Simulation summary

r2SCAN meta-GGA gives SrAlSi (#194) a ⟨ε_2^inter⟩ (800–2500 nm) of 8.2.
r2SCAN meta-GGA gives Hf4C2SeS (P-6m2) a reflectivity (450 nm) of 38 %, a reflectivity (550 nm) of 47 %, a reflectivity (633 nm) of 55 % and a reflectivity (650 nm) of 56 %.
r2SCAN+rVV10 predicts that KVBr₂F₄ (#12) has an atomic volume of 19.6 Å^3/atom.
r2SCAN+rVV10 predicts that FeOTe (#51) (remark: metallic, and in good metals electrons carry most of the heat) has a K/G of 2.03, a longitudinal speed of sound of 5.02 km s⁻¹, a v_t of 2.74 km s⁻¹, a mean acoustic wave velocity of 3.06 km s⁻¹, a Debye temperature of 356 K and an amorphous limit of the lattice thermal conductivity of 0.89 W/(m·K).
r2SCAN meta-GGA gives Au₃Sb (#221) an average Au Bader charge of -0.20 e and an average Sb Bader charge of 0.59 e.
r2SCAN meta-GGA predicts that Zn₃Al₂ (#166) has an interband ε_2 at 0.5 eV of 110, an interband ε_2 at 0.75 eV of 87, an interband ε_2 at 1 eV of 71, an interband ε_2 at 1.25 eV of 52, an interband ε_2 at 1.5 eV of 36 and an interband ε_2 at 2 eV of 33.
r2SCAN meta-GGA predicts that Sr₃YbIrO₆ (#167) has an unsigned on-site spin magnetic moment (Yb, w/ SOC) of 0.68 μ_B.
r2SCAN+rVV10 shifted to the HSE06 gap predicts that C₁₃H₁₅BrNO₅Re (#2) has an optical absorption edge at 1 μm⁻¹ (direct transitions only) of 3.91 eV, a calculated excess of the optical onset over the energy gap of 0.06 eV, an optical absorption edge at 10 μm⁻¹ (direct transitions only) of 3.93 eV, a direct optical absorption coefficient α at λ = 589 nm of 0.00 per μm and an ideal solar cell efficiency η (thickness L = 0.5 μm, direct absorption) of 0.1 %.
r2SCAN meta-GGA predicts that MgHfZr₂N₄ (#10) has an elastic tensor component C44 of 171 GPa, an elastic tensor component C55 of 165 GPa, an elastic tensor component C66 of 166 GPa, an elastic tensor component C15 of -12.8 GPa, an elastic tensor component C25 of 7.2 GPa and an elastic tensor component C35 of -4.6 GPa.
r2SCAN meta-GGA gives NaLiGe4O9 (Pca21) a bulk modulus K of 98 GPa.
HSE06 hybrid DFT gives C8H11Cl2O2PPd (P-1) a calculated minimum direct band gap of 3.85 eV and a calculated E_g (with SOC) of 3.81 eV.
r2SCAN+rVV10 predicts that the 121Sb Mössbauer effect in Ta₂CSb₂ (#166) has an isomeric shift of Sb referred to InSb of -2.63 mm/s, a signed quadrupole coupling constant (QCC) of Sb of 14.49 mm/s, a Sb-site V_zz of -33.1 ×10²¹ V/m² and an EFG asymmetry (Sb) of 0.00.
r2SCAN + spin-orbit coupling gives InAlF6 (R-3) a spin-splitting energy ΔE (VB) of 0.00 meV, a valence-band spin-splitting strength α_v of 0.00 eV Å, a conduction-band spin splitting of 0.00 meV and a coefficient α of the linear-in-k spin splitting in the conduction band of 0.00 eV Å.
r2SCAN+rVV10 gives C₆H₁₀O₅ (#4) an average C Bader charge of 0.60 e, an average H Bader charge of 0.23 e and an average O Bader charge of -1.18 e.
r2SCAN+rVV10 gives KNiPS₄ (#136) a number of electrons in occupied 3p states per K atom of 6.0, a DOS-weighted average of E − E_VBM over occupied K 3p states of -13.51 eV, a number of electrons in occupied 3d states per Ni atom of 8.8, a DOS-weighted average of E − E_VBM over occupied Ni 3d states of -1.09 eV, a number of electrons in occupied 3p states per P atom of 2.8 and a number of electrons in occupied 3p states per S atom of 4.6.
r2SCAN meta-GGA gives Zr₁₀Ga₃Sb₃ (#189) a number of electrons in occupied 5s states per Sb atom of 1.4, an antimony 5s band centre (filled states only, Fermi level at zero) of -10.49 eV, a number of electrons in occupied 5p states per Sb atom of 3.5 and an antimony 5p band centre (filled states only, Fermi level at zero) of -3.78 eV.
r2SCAN meta-GGA predicts that Ag3Zn4 (I4/mmm) has an atomic volume of 15.4 Å^3/atom.
r2SCAN meta-GGA predicts that Ca2Pt3InSi4 (P-4m2) has a G of 39.7 GPa, a Young modulus of 107 GPa, a Poisson's ratio σ of 0.35, a calculated density of 8.12 g/cm^3, a bulk modulus under hydrostatic loading of 121 GPa and a Ranganathan–Ostoja-Starzewski anisotropy index of 0.21.
r2SCAN+U gives MgNiTiO(PO₄)₂ (#62) a Mg-site V_zz of 1.57 ×10²¹ V/m², an EFG asymmetry (Mg) of 0.35, a Mg quadrupolar coupling constant C_Q (absolute value) of 7.56 MHz, a maximum magnesium nuclear quadrupole resonance (NQR) frequency of 2.22 MHz, a Ni-site V_zz of -0.56 ×10²¹ V/m² and an EFG asymmetry (Ni) of 0.96.
r2SCAN meta-GGA gives ZrPdIn₂ (#123) an enthalpy of formation of -0.52 eV per atom.
r2SCAN meta-GGA predicts that GdMoO₄Cl (#12) has a bulk modulus K of 75 GPa.
r2SCAN + spin-orbit coupling predicts that CsMgZn3As2P (Pmm2) has an energy separation between the VBM and the split-off band of 0.21 eV, a spin-splitting energy ΔE (VB) of 0.00 meV and a conduction-band spin splitting of 0.00 meV.
r2SCAN meta-GGA gives Ba₂₁Al₄₀ (#157) an enthalpy of formation of -0.30 eV per atom.
r2SCAN+U+rVV10 predicts that brucite-type manganese hydroxide has a total magnetic moment per atom of 0.00 Bohr magnetons per atom.